Computed values

Compound; Space group; Case; Functional; Specific surface energy [J/m^2]
La2Sc2Sn2O; I4/mmm; (103) surface, ending in half a plane of ScO over Sn; r2SCAN; 1.2